Within DFT-r2SCAN, CeIr2B2 (Fddd) (remark: metallic, and in good metals electrons carry most of the heat) is found to have a B/G of 3.38, a P-wave velocity VP of 4.74 km s⁻¹, a shear wave velocity of 2.18 km s⁻¹, a mean sound speed of 2.46 km s⁻¹, a ΘD of 297 K and a minimum lattice thermal conductivity of 0.83 W/m·K.
Within r²SCAN+rVV10, C₇H₁₇EuO₁₁ (P-1) is found to have a B/G of 2.15, a P-wave velocity VP of 4.69 km s⁻¹, a shear wave velocity of 2.51 km s⁻¹, a mean sound speed of 2.81 km s⁻¹, a ΘD of 408 K and a minimum lattice thermal conductivity of 1.3 W/m·K.
Sc5AgAl4 (P4/mmm) was studied in DFT-r2SCAN (remark: metallic, and in good metals electrons carry most of the heat), where its B/G equals 2.04, its P-wave velocity VP equals 6.04 km s⁻¹, its shear wave velocity equals 3.29 km s⁻¹, its mean sound speed equals 3.67 km s⁻¹, its ΘD equals 407 K and its minimum lattice thermal conductivity equals 0.97 W/m·K.
RhTiRuSe4 (Cm) was studied in DFT-r2SCAN (remark: metallic, and in good metals electrons carry most of the heat), where its B/G equals 2.24, its P-wave velocity VP equals 4.72 km s⁻¹, its shear wave velocity equals 2.50 km s⁻¹, its mean sound speed equals 2.79 km s⁻¹, its ΘD equals 315 K and its minimum lattice thermal conductivity equals 0.77 W/m·K.
Within DFT-r2SCAN, TiCo₆P₄ (P-6m2) (remark: metallic, and in good metals electrons carry most of the heat) is found to have a B/G of 2.21, a P-wave velocity VP of 7.23 km s⁻¹, a shear wave velocity of 3.84 km s⁻¹, a mean sound speed of 4.29 km s⁻¹, a ΘD of 574 K and a minimum lattice thermal conductivity of 1.7 W/m·K.
Mn₂Sn₃O₈ (C2/m) was studied in r²SCAN+U, where its B/G equals 2.97, its P-wave velocity VP equals 5.70 km s⁻¹, its shear wave velocity equals 2.75 km s⁻¹, its mean sound speed equals 3.09 km s⁻¹, its ΘD equals 391 K and its minimum lattice thermal conductivity equals 1.1 W/m·K.
Within r²SCAN+rVV10, Sr3Pd4Bi2Sb2 (P-3m1) (remark: metallic, and in good metals electrons carry most of the heat) is found to have a B/G of 2.56, a P-wave velocity VP of 3.45 km s⁻¹, a shear wave velocity of 1.75 km s⁻¹, a mean sound speed of 1.96 km s⁻¹, a ΘD of 199 K and a minimum lattice thermal conductivity of 0.45 W/m·K.
Within DFT-r2SCAN, MgIn₂N₂ (R-3m) is found to have a B/G of 1.82, a P-wave velocity VP of 5.56 km s⁻¹, a shear wave velocity of 3.13 km s⁻¹, a mean sound speed of 3.48 km s⁻¹, a ΘD of 425 K and a minimum lattice thermal conductivity of 1.1 W/m·K.
Within DFT-r2SCAN, Ba₇Pt₅ (C2/m) (remark: metallic, and in good metals electrons carry most of the heat) is found to have a B/G of 2.55, a P-wave velocity VP of 2.54 km s⁻¹, a shear wave velocity of 1.29 km s⁻¹, a mean sound speed of 1.45 km s⁻¹, a ΘD of 131 K and a minimum lattice thermal conductivity of 0.26 W/m·K.
Within DFT-r2SCAN, MgRh₄Zn₃ (R-3m) (remark: metallic, and in good metals electrons carry most of the heat) is found to have a B/G of 2.26, a P-wave velocity VP of 5.38 km s⁻¹, a shear wave velocity of 2.84 km s⁻¹, a mean sound speed of 3.17 km s⁻¹, a ΘD of 396 K and a minimum lattice thermal conductivity of 1.1 W/m·K.
Ce(HPO₃)₂ (P-3m1) was studied in r²SCAN+rVV10, where its B/G equals 2.06, its P-wave velocity VP equals 4.17 km s⁻¹, its shear wave velocity equals 2.26 km s⁻¹, its mean sound speed equals 2.53 km s⁻¹, its ΘD equals 316 K and its minimum lattice thermal conductivity equals 0.85 W/m·K.
Within DFT-r2SCAN, Mg₅In₃ (Cmmm) (remark: metallic, and in good metals electrons carry most of the heat) is found to have a B/G of 2.39, a P-wave velocity VP of 4.08 km s⁻¹, a shear wave velocity of 2.11 km s⁻¹, a mean sound speed of 2.37 km s⁻¹, a ΘD of 249 K and a minimum lattice thermal conductivity of 0.58 W/m·K.
TaVB₂ (Amm2) was studied in DFT-r2SCAN (remark: metallic, and in good metals electrons carry most of the heat), where its B/G equals 1.26, its P-wave velocity VP equals 7.60 km s⁻¹, its shear wave velocity equals 4.72 km s⁻¹, its mean sound speed equals 5.20 km s⁻¹, its ΘD equals 715 K and its minimum lattice thermal conductivity equals 2.0 W/m·K.
Within DFT-r2SCAN, BaRh₂O₆ (P-31m) is found to have a B/G of 2.72, a P-wave velocity VP of 5.04 km s⁻¹, a shear wave velocity of 2.50 km s⁻¹, a mean sound speed of 2.81 km s⁻¹, a ΘD of 341 K and a minimum lattice thermal conductivity of 0.93 W/m·K.
MgZrAu₂Ga₂ (P-6m2) was studied in DFT-r2SCAN (remark: metallic, and in good metals electrons carry most of the heat), where its B/G equals 2.63, its P-wave velocity VP equals 4.01 km s⁻¹, its shear wave velocity equals 2.01 km s⁻¹, its mean sound speed equals 2.26 km s⁻¹, its ΘD equals 256 K and its minimum lattice thermal conductivity equals 0.65 W/m·K.
Within DFT-r2SCAN, Y₁₀Sn₃Te₃ (P-62m) (remark: metallic, and in good metals electrons carry most of the heat) is found to have a B/G of 1.66, a P-wave velocity VP of 4.38 km s⁻¹, a shear wave velocity of 2.53 km s⁻¹, a mean sound speed of 2.81 km s⁻¹, a ΘD of 276 K and a minimum lattice thermal conductivity of 0.57 W/m·K.
Within DFT-r2SCAN, Mn₄SnS₈ (R-3m) (remark: metallic, and in good metals electrons carry most of the heat) is found to have a B/G of 1.44, a P-wave velocity VP of 4.66 km s⁻¹, a shear wave velocity of 2.80 km s⁻¹, a mean sound speed of 3.10 km s⁻¹, a ΘD of 336 K and a minimum lattice thermal conductivity of 0.76 W/m·K.
Within DFT-r2SCAN, TiRhPtAl (I-4m2) (remark: metallic, and in good metals electrons carry most of the heat) is found to have a B/G of 2.46, a P-wave velocity VP of 5.56 km s⁻¹, a shear wave velocity of 2.86 km s⁻¹, a mean sound speed of 3.20 km s⁻¹, a ΘD of 391 K and a minimum lattice thermal conductivity of 1.1 W/m·K.
NiAu4Zn2 (I4/mmm) was studied in DFT-r2SCAN (remark: metallic, and in good metals electrons carry most of the heat), where its B/G equals 3.06, its P-wave velocity VP equals 3.75 km s⁻¹, its shear wave velocity equals 1.79 km s⁻¹, its mean sound speed equals 2.01 km s⁻¹, its ΘD equals 236 K and its minimum lattice thermal conductivity equals 0.63 W/m·K.
Within DFT-r2SCAN, Cr₆AlP (Pm-3) (remark: metallic, and in good metals electrons carry most of the heat) is found to have a B/G of 0.73, a P-wave velocity VP of 6.53 km s⁻¹, a shear wave velocity of 4.55 km s⁻¹, a mean sound speed of 4.94 km s⁻¹, a ΘD of 646 K and a minimum lattice thermal conductivity of 1.7 W/m·K.
Within DFT-r2SCAN, YCoC₂ (Cc) (remark: metallic, and in good metals electrons carry most of the heat) is found to have a B/G of 1.90, a P-wave velocity VP of 7.22 km s⁻¹, a shear wave velocity of 4.02 km s⁻¹, a mean sound speed of 4.47 km s⁻¹, a ΘD of 582 K and a minimum lattice thermal conductivity of 1.6 W/m·K.
SrMg₄Au₅ (P4/mmm) was studied in DFT-r2SCAN (remark: metallic, and in good metals electrons carry most of the heat), where its B/G equals 2.80, its P-wave velocity VP equals 3.39 km s⁻¹, its shear wave velocity equals 1.67 km s⁻¹, its mean sound speed equals 1.88 km s⁻¹, its ΘD equals 208 K and its minimum lattice thermal conductivity equals 0.52 W/m·K.
Experiment gives CaFe2As2 (I4/mmm) a Debye temperature of 267 K (single crystal, calorimetric, relaxation calorimetry). Ca122 (I4/mmm) was studied in DFT-r2SCAN, where its B/G equals 2.64, its P-wave velocity VP equals 4.16 km s⁻¹, its shear wave velocity equals 2.08 km s⁻¹, its mean sound speed equals 2.34 km s⁻¹, its ΘD equals 263 K and its minimum lattice thermal conductivity equals 0.66 W/m·K.
Within DFT-r2SCAN, MgPd4Pt (Cmmm) (remark: metallic, and in good metals electrons carry most of the heat) is found to have a B/G of 2.99, a P-wave velocity VP of 4.56 km s⁻¹, a shear wave velocity of 2.20 km s⁻¹, a mean sound speed of 2.47 km s⁻¹, a ΘD of 298 K and a minimum lattice thermal conductivity of 0.82 W/m·K.
Within DFT-r2SCAN, ZrTi₂Rh (P4/mmm) (remark: metallic, and in good metals electrons carry most of the heat) is found to have a B/G of 3.03, a P-wave velocity VP of 5.26 km s⁻¹, a shear wave velocity of 2.52 km s⁻¹, a mean sound speed of 2.83 km s⁻¹, a ΘD of 327 K and a minimum lattice thermal conductivity of 0.86 W/m·K.
GaAlF₆ (R-3) was studied in DFT-r2SCAN, where its B/G equals 0.75, its P-wave velocity VP equals 5.59 km s⁻¹, its shear wave velocity equals 3.87 km s⁻¹, its mean sound speed equals 4.21 km s⁻¹, its ΘD equals 562 K and its minimum lattice thermal conductivity equals 1.5 W/m·K.
CH₃O₇PrS (P4₃) was studied in r²SCAN+rVV10, where its B/G equals 1.87, its P-wave velocity VP equals 4.69 km s⁻¹, its shear wave velocity equals 2.62 km s⁻¹, its mean sound speed equals 2.92 km s⁻¹, its ΘD equals 395 K and its minimum lattice thermal conductivity equals 1.1 W/m·K.
Within DFT-r2SCAN, Ru₄Si₃ (Pnma) (remark: metallic, and in good metals electrons carry most of the heat) is found to have a B/G of 2.20, a P-wave velocity VP of 6.67 km s⁻¹, a shear wave velocity of 3.55 km s⁻¹, a mean sound speed of 3.97 km s⁻¹, a ΘD of 506 K and a minimum lattice thermal conductivity of 1.4 W/m·K.
Within DFT-r2SCAN, Mn₂Ir (Pnma) (remark: metallic, and in good metals electrons carry most of the heat) is found to have a B/G of 1.55, a P-wave velocity VP of 4.93 km s⁻¹, a shear wave velocity of 2.90 km s⁻¹, a mean sound speed of 3.22 km s⁻¹, a ΘD of 399 K and a minimum lattice thermal conductivity of 1.0 W/m·K.
Within DFT-r2SCAN, Ca₂ZnGa₂ (C2/m) (remark: metallic, and in good metals electrons carry most of the heat) is found to have a B/G of 1.65, a P-wave velocity VP of 4.61 km s⁻¹, a shear wave velocity of 2.67 km s⁻¹, a mean sound speed of 2.97 km s⁻¹, a ΘD of 311 K and a minimum lattice thermal conductivity of 0.69 W/m·K.
Within DFT-r2SCAN, Mg₄ZrAg (P4/mmm) (remark: metallic, and in good metals electrons carry most of the heat) is found to have a B/G of 1.60, a P-wave velocity VP of 5.15 km s⁻¹, a shear wave velocity of 3.01 km s⁻¹, a mean sound speed of 3.33 km s⁻¹, a ΘD of 362 K and a minimum lattice thermal conductivity of 0.82 W/m·K.
Within DFT-r2SCAN, La₂NiIr₄As₃ (P-4m2) (remark: metallic, and in good metals electrons carry most of the heat) is found to have a B/G of 2.40, a P-wave velocity VP of 4.69 km s⁻¹, a shear wave velocity of 2.43 km s⁻¹, a mean sound speed of 2.72 km s⁻¹, a ΘD of 308 K and a minimum lattice thermal conductivity of 0.77 W/m·K.